crystal, symmetry, case, theory, remark, result
Y2CrMnO6, P21/c, -, HSE, not the ground state, calculated band gap 2.35 eV
Fe4CoNi15, P4/mmm, "Al substitutional on Fe (site 1 of 2), Al doping level: 25%", r²SCAN, -, "near-Fermi-level density of states (DOS, window half-width ≈ 0.4 eV) 0.665 states/eV per atom; spin polarisation in the vicinity of the Fermi level -57.09 %; net spin magnetic moment per cell 20.86 μ_B; largest single-site spin moment (m_max) 3.211 μ_B"